Calculated properties

clean Si(100) (p(2×2), buckled dimers), one impact of a neutral 25 eV Ar atom, incident at 75° from the normal, on a line that passes 1.56 Å from Si at the top and 1.55 Å from Si 0.7 Å below the top, slab at 0 K, at the moment of the greatest force on the projectile; RPBE on r²SCAN geometries (remark: not checked against measurements; one trajectory, not a mean); E<sub>pot</sub> − E<sub>pot</sub>(slab at rest, projectile at ∞) 3.25 eV